Simulation summary

We ran optB88-vdW//r²SCAN+rVV10 on the reaction Hf(NMe2)4 → C8H23HfN4* + H* (by C-H scission; Hf(NMe2)4 = tetrakis(dimethylamido)hafnium) at a full inhibitor layer of 3-hexyne (bound by hexyne → C6H9* + ½ H2; 3.3 per nm²), less one molecule per cell, on pristine Mo(110) (in-plane cell area 1.54 nm²) (remark: not checked against measurements) and found that its transition-state energy (relative to the separated reactants) is -0.20 eV, its activation barrier (from the adsorbed state) is 0.84 eV, its shift of the transition-state energy by the inhibitor (inhibited less uninhibited surface, each at its best site) is 2.58 eV and its reaction energy (from the separated reactants to the adsorbed products) is -1.09 eV.
When an O atom (bonded to 2 Ga and 1 Zn at 1.81 to 2.02 Å) in amorphous InGaZnO_x (In/Ga/Zn molar ratio 1/2/1) (no defects, quench #4) is calculated with r2SCAN (remark: such values missed their lab check; a learned potential made the glass), the quadrupole coupling C_Q of ¹⁷O is 5.62 MHz and the field-gradient asymmetry η is 0.86.